Computed values

MgZnHg4S2Se4 (space group #8) by DFT-HSE06 => average nearest-neighbor distance at the 4-coordinate Mg site 2.513 Å